Computed values

Q: What does LAK + Landauer transport give for the Σ57 (445)[1-10] symmetric tilt grain boundary in fcc Ir (remark: the same calculation in r2SCAN missed its lab check)?
A: The specific resistance is 0.415 fΩ m², the mean electron reflection probability is 43.8 % and the Landauer conductance per area is 1.054 ×10¹⁵ S/m².

Task: estimate the r2SCAN on r2SCAN+rVV10 geometries result for a C atom (in CHO2; bonded to H and 2 O) of reacted HCOOH (split into CHO2 (on Ti) and H (on N)) on bare TiN(100) (coverage 0.86 per nm²) (remark: other products may be lower).
Answer: Bader charge of C (ground state) 1.65 e, Bader charge of C (with the core hole, counting its charge) 0.34 e and adsorbate's gain of Bader electrons with the core hole (which overstates the charge transfer) 1.00

Task: estimate the r2SCAN-D4//ωB97X-D3(BJ) result for the gas-phase dissociative electron attachment e⁻ + Mo(NtBu)(NH2)2 → Mo(NtBu)(NH2) + NH2⁻ (remark: not checked against measurements; a ground state's spin is unsure).
Answer: thermochemical threshold energy at 0 K 2.67 eV

Task: estimate the r2SCAN + T-matrix and Boltzmann transport result for a substitutional oxygen impurity (O_C) in cubic diamond (C) (charge state -1, 1 unpaired electron, free-carrier scattering neglected) (remark: this method missed its lab check on dopants that give free carriers; leaves out scattering by the defect's spin or reorientation; rough, as its spin state depends on the k-points).
Answer: lattice thermal conductivity at 300 K (1e17 defects/cm³) 2330 W/(m K), lattice thermal conductivity at 300 K (1e18 defects/cm³) 2200 W/(m K), lattice thermal conductivity at 300 K (1e19 defects/cm³) 1580 W/(m K), lattice thermal conductivity at 300 K (1e20 defects/cm³) 692 W/(m K) and lattice thermal conductivity at 300 K (1e21 defects/cm³) 259 W/(m K)

Task: estimate the HSE06 result for a Si-centred dangling bond with mixed Si₂Ge back-bonding in HfO2/SiO2/Si0.75Ge0.25(001) strained to Si (0.4 Å into the Si0.75Ge0.25 from interface 1, the upper (001) face of Si0.75Ge0.25 against SiO2, total charge +1, reaction: Si-H → bare Si + H in a nearby bond) (remark: one path at one site in one model; the products have a lower arrangement; this method missed its lab check).
Answer: energy of the final state relative to the neutral passivated site alone and a hole at the valence edge of Si0.75Ge0.25 1.95 eV

Q: What does ωB97X-D3(BJ) give for gaseous NbMe2⁺ (triplet, cation of: dimethylniobium)?
A: The zero-point energy is 1.838 eV.

Q: What does rev-vdW-DF2//r2SCAN+rVV10 give for the reaction SiH3* + H* → SiH2* + H2(g) (elimination from an adsorbed fragment; the group's H leaves with the other site's H, and its Si atom bonds to that site) at two neighbouring atoms of a step's edge (C-SiH3 and C-H) on stepped 4H-SiC(0001) surface with bilayer steps, H-terminated except at the reaction site (2.62 nm² simulation cell) (remark: not checked against measurements)?
A: The reaction energy (to the separated products) is 2.26 eV, the reaction energy (to the adsorbed products, before desorption) is 2.20 eV and the desorption energy of the gaseous product is 0.06 eV.

Q: What does HSE06 give for interstitial H in an Mo(110)-electroded amorphous SiO2 stack with an areal O excess of 1.8 nm⁻² (3.8 Å deep in the electrode from interface 1, areal density 8.9×10¹³ cm⁻²) (remark: one site in one model; includes a wider rearrangement of the stack; not checked against measurements)?
A: The formation energy at the electrode's Fermi level (against H2 molecules) is 0.26 eV.

Task: estimate the ωB97X-D3(BJ) result for gaseous SnMe3(NC4H8)⁻ (doublet, anion of: trimethyl(pyrrolidino)tin) (remark: the ion is at best metastable).
Answer: Hirshfeld charge on the Sn atom 0.27 e, least positive Hirshfeld charge on one methyl ligand -0.31 e, most positive Hirshfeld charge on one methyl ligand -0.25 e, Hirshfeld charge on the pyrrolidino ligand -0.46 e, Hirshfeld spin population on the Sn atom 0.49 and lowest Hirshfeld spin population on one methyl ligand 0.01

Q: What does HSE06 (partly with r2SCAN force constants) + T-matrix and Boltzmann transport give for nitrogen substituting for oxygen (N_O) in cassiterite (SnO2) (charge state q = 0, spin S = 1/2, defect density 1×10²⁰ cm⁻³) (remark: the same calculation in r2SCAN missed its lab check; leaves out scattering by the defect's spin or reorientation)?
A: The mean phonon-defect scattering rate from the mass change alone (1.5 THz) is 0.00019 ns⁻¹, the mean phonon-defect scattering rate from the mass change alone (2 THz) is 0.00056 ns⁻¹, the mean phonon-defect scattering rate from the mass change alone (3 THz) is 0.0023 ns⁻¹, the mean phonon-defect scattering rate from the mass change alone (4 THz) is 0.0088 ns⁻¹, the mean phonon-defect scattering rate from the mass change alone (6 THz) is 0.18 ns⁻¹ and the mean phonon-defect scattering rate from the mass change alone (8 THz) is 4.0 ns⁻¹.

Q: What does r2SCAN give for F on O's site in amorphous In-Ga oxide (In:Ga = 1:5) (at an O site originally bonded to Ga at 1.87 Å, Ga at 1.91 Å, Ga at 1.92 Å, Fermi level at the conduction band minimum, against ½F2 and ½O2) (remark: a learned potential made the glass; not checked against measurements; one site in one model; in a larger cell the conduction band may take its electrons; includes a lasting rearrangement of the glass)?
A: The formation energy (charge -1) is 1.25 eV.

Task: estimate the r2SCAN result for an O atom (bonded to 1 In and 2 Ga at 1.83 to 2.13 Å) in amorphous InGaZnO4 (cooled at 3 K/ps) (defect-free, quenched sample 1) (remark: such values missed their lab check; a learned potential made the glass).
Answer: quadrupole coupling C_Q of ¹⁷O 6.10 MHz and field-gradient asymmetry η 0.12

Task: estimate the B2GP-PLYP-D3(BJ)//ωB97X-D3(BJ) result for gaseous WF3(NH2)⁻ (doublet, anion of: amidotrifluorotungsten).
Answer: electronic energy of the quartet relative to the doublet 0.25 eV

Task: estimate the PBE0-D3(BJ)//ωB97X-D3(BJ) result for the gas-phase dissociative ionization e⁻ + Al(CH2Ph)Cl2 → Al(CH2Ph)Cl + Cl⁺ + 2 e⁻ (remark: not checked against measurements).
Answer: thermochemical threshold energy at 0 K 17.90 eV

Q: What does r2SCAN give for an O atom (bonded to 2 Ga and 1 Zn; 3.12 Å from the defect) at interstitial H (charge -1; as a hydroxyl; nearest metals Zn at 2.3 Å, Ga at 2.3 Å, Ga at 2.5 Å, Ga at 3.2 Å and Zn at 3.3 Å) in amorphous Ga-Zn-O with Ga:Zn = 1:1 (remark: such values missed their lab check; a learned potential made the glass; it may ionize in a larger cell; metals trap two of the electrons, and in HSE06 such forms are almost never as stable as charge +1; includes a lasting rearrangement of the glass)?
A: The quadrupole coupling C_Q of ¹⁷O is 5.66 MHz and the field-gradient asymmetry η is 0.81.

Q: What does r2SCAN with HSE06 band edges + a polaron self-interaction correction give for potassium substituting for gallium (K_Ga) in GaN (remark: such peaks were too low in GaN)?
A: The emission peak if radiative (electron capture at charge -1) is 0.81 eV.

Q: What does RPBE//rev-vdW-DF2 give for the reaction H2* → 2 H* on Ru(0001) precovered with 1.3 PhEt per nm² (1.59 nm² cell, PhEt: ethylbenzene) (remark: the clean surface's cell may differ in width)?
A: The energy of the transition state less that on the clean surface, both relative to the gas is 0.21 eV.

Q: What does LDA give for Zn+Ta co-substituted rocksalt GaN (cation-site fractions: 33.3% Zn, 16.7% Ta) (fully relaxed Ga24Zn16Ta8N48 supercell, one special quasi-random structure) (remark: not checked against measurements)?
A: The lattice constant a is 4.266 Å.

Task: estimate the transition-state theory on r2SCAN+rVV10 (no better than guessing on published processes) result for the initial uptake of tricarbonyl(cycloheptatriene)molybdenum after the inhibitor bis(dimethylamino)dimethylsilane (100 Pa; a full layer wherever it stays) on bare W(110) versus amorphous Si3N4 with 4.3 NH2 and 4.3 NH per nm² (precursor at 10 Pa) (remark: this method missed its lab check on sticking probabilities; first steps on ideal surfaces, not a film's selectivity; one patch of a glass that a learned potential made; the slab has a lower form; this approach missed its lab check on selectivity; uptake on W(110) is rough).
Answer: log10 of the uptake rate on W(110) over that on Si3N4 (150 °C) -2.9, log10 of the uptake rate on W(110) over that on Si3N4 (250 °C) -3.0 and log10 of the uptake rate on W(110) over that on Si3N4 (350 °C) -3.0

Task: estimate the B3LYP-D4/C-PCM result for the first intermediate in the aqueous cleavage of the Si-N bond of Si(NH2)2(OH)-NHSiH3 (a cluster model of silicon nitride) by two HF (3 further explicit waters, etchant at 1 mol/L, its parts already together, associative path; at this point: adduct).
Answer: Si-N distance (bond to the leaving group) 1.768 Å, Si-F distance (new bond) 1.711 Å and angle between the new bond and the bond to the leaving group 91 degrees

Task: estimate the HSE06 on r2SCAN geometries result for a Zn atom (bonded to 4 O; to 5 O without the defect; 2.94 Å from the defect) at interstitial H (charge -1; as a hydroxyl; nearest metals In at 2.4 Å, Zn at 2.5 Å, Zn at 2.6 Å, Zn at 2.8 Å and Zn at 2.9 Å) in amorphous In-Zn-O with In:Zn = 1:3 (remark: such values missed their lab check; a learned potential made the glass; it may ionize in a larger cell; metals trap two of the electrons, and in HSE06 such forms are almost never as stable as charge +1; includes a lasting rearrangement of the glass).
Answer: quadrupole coupling C_Q of ⁶⁷Zn -19.8 MHz

Task: estimate the PBEsol + Boltzmann transport with a constant mean free path result for Ni2SrGe2 [I4/mmm, #139] (structure optimized with r2SCAN) (remark: not checked against measurements).
Answer: transverse orbital magnetoresistance Δρ/ρ (averaged over three axes, with field times mean free path at 100 T nm) 1.4 %, transverse orbital magnetoresistance Δρ/ρ (averaged over three axes, with field times mean free path at 1000 T nm) 34 %, longitudinal orbital magnetoresistance Δρ/ρ (averaged over three axes, with field times mean free path at 100 T nm) 0.83 % and longitudinal orbital magnetoresistance Δρ/ρ (averaged over three axes, with field times mean free path at 1000 T nm) 15 %

Q: What does LAK on r2SCAN geometries give for an O atom (bonded to 2 In and 2 Zn at 2.05 to 2.10 Å) in non-crystalline In–Ga–Zn oxide with [In]:[Ga]:[Zn] = 4:2:3 (quenched structure 3, no defects) (remark: such values missed their lab check; a learned potential made the glass)?
A: The quadrupole coupling C_Q of ¹⁷O is 2.83 MHz.

Q: What does HSE06 give for interstitial-type O defect near the boundary of non-crystalline Al2O3 on non-crystalline InGaZnO4 (2.3 Å into the amorphous Al2O3 from interface 1, bonded to 1 Al + 1 In + 1 O at charge +1, bonded to 2 Al + 1 In at charge -2) (remark: one site in one model; the defect moves or rebonds away from this site)?
A: The net spin moment (charge state -1) is 1 μB, the length of the O atom's shortest bond, to Al (charge state -1) is 1.808 Å, the intrinsic atomic orbital (IAO) charge of the O atom (charge state -1) is -0.75 e and the largest Hirshfeld spin of one atom, on O (charge state -1) is 0.53 μB.